Cu5YSi3 (Pnma); r²SCAN; V/N: 14 Å3/atom